Calculated properties

## intermetallic YMn₂Hg (R3m, no. 160)
DFT (PBEsol) results
remark: doubtful; without LO-TO splitting
ω_max(Γ): 238 cm⁻¹

## ordered AlAs₀.₆Sb₀.₄ (Imm2, no. 44), constrained to the Ga₅As₃Sb₂ lattice
HISS+SOC results
calculated band gap: 1.54 eV